formula; case; method; remark; result
clean TiN (100) facet; "WCl5 adsorbed on a full inhibitor layer of butanethiol (bound by BuSH → C4H9S* + ½ H2; 5.6 per nm²), less one molecule per cell,, 1.78 nm² supercell, gas pressure 10 Pa"; transition-state theory on r2SCAN+rVV10; "not checked against measurements; its electronic state is in doubt; the reference layer relaxed to a lower form; with estimated vibrations"; log₁₀ of the equilibrium fractional surface coverage of the undissociated molecule at 400 °C, reactions excluded -8.2
amorphous WO3 with an OH density of 4.1 nm⁻², as a model of native W oxide; Hf(NO3)4 adsorbed, 1.46 nm² supercell, gas pressure 10 Pa; transition-state theory on rev-vdW-DF2//r2SCAN+rVV10; "not checked against measurements; one patch of a glass that a learned potential made"; log₁₀ of the equilibrium fractional surface coverage of the undissociated molecule at 250 °C, reactions excluded -5.0
amorphous HfO2 with 6.7×10¹⁴ OH/cm²; "H2 adsorbed on a full inhibitor layer of ethanol (bound by EtOH + OH* → C2H5O* + H2O; 5.9 per nm²), 1.19 nm² supercell, gas pressure 10 Pa"; transition-state theory on rev-vdW-DF2//r2SCAN+rVV10; "r2SCAN+rVV10 missed its lab check on layers' densities and losses; one patch of a glass that a learned potential made; the reference surface relaxed to a lower form"; log₁₀ of the equilibrium fractional surface coverage of the undissociated molecule at 250 °C, reactions excluded -8.9
amorphous SiO2 with 4.1×10¹⁴ OH/cm²; "(cyclopentadienyl)tris(dimethylamido)hafnium adsorbed on a full inhibitor layer of bis(dimethylamino)dimethylsilane (bound by SiMe2(NMe2)2 + H* → SiC4H12N* + C2H7N; 2.1 per nm²), less one molecule per cell,, 1.45 nm² supercell, gas pressure 10 Pa"; transition-state theory on ωB97M-V//r2SCAN+rVV10; "not checked against measurements; one patch of a glass that a learned potential made; the reference layer relaxed to a lower form; the slab has a lower form; with estimated vibrations"; log₁₀ of the equilibrium fractional surface coverage of the undissociated molecule at 250 °C, reactions excluded -6.7